DFT results

HSE12 run on HfSe2 (R-3m), sheet, 2 layers finished: calculated band gap = 1.44 eV [expt.: bulk HfSe2 (phase not stated): band gap 1.13 eV (single crystal, 298 K, indirect, E perpendicular to c, optical transmission)]
SCAN+rVV10 run on monoclinic antimony pentaselenide (Sb₂Se₅) (C2/m, #12) finished: calculated band gap = 1.31 eV
DFT-HSE06 run on orthorhombic Si₂CGe (Fmm2, #42), (110)-oriented surface, 8.1 Å film finished: calculated band gap = 0.26 eV
WC run on orthorhombic AgMg₂Sr (Cmcm, #63), (001)-oriented surface, 16.9 Å film finished: calculated band gap = 0.00 eV
DFT-HSE06 run on Sr4Mg3Zn2, (110) film, about 8 Å thick (on the ordered crystal's own axes), with In for the outermost Zn finished: calculated band gap = 0.00 eV
MS-B86bl run on Sc₂O, (101) thin film, about 12 Å thick, with Lu for the outermost Sc finished: calculated band gap = 0.00 eV
DFT-HSE06 run on trigonal Ga₂BP₃ (P3m1, #156), (112̄0)-oriented surface, 7.3 Å film finished: calculated band gap = 1.62 eV
DFT-HSE06 run on orthorhombic La₂Sb (Pnma, #62), (001)-oriented surface, 5.2 Å film finished: calculated band gap = 0.00 eV [expt.: bulk La2Sb (I4/mmm): band gap 0 eV (a metal, no gap)]
DFT-HSE06 run on tetragonal Y₄CSn₂ (I4/mmm, #139) finished: calculated band gap = 0.00 eV
DFT-r2SCAN run on orthorhombic Ba₂Se₃ (Cmc2₁, #36), (010)-oriented surface, 17.6 Å film finished: calculated band gap = 1.92 eV
PBEsol+DMFT run on orthorhombic Ga₂RhMg₃ (Immm, #71), (001)-oriented surface, 7.7 Å film finished: calculated band gap = 0.00 eV
DFT-PBEsol run on AlZn₂Y₂, (100) thin film, about 10 Å thick (on the ordered crystal's own axes) finished: calculated band gap = 0.00 eV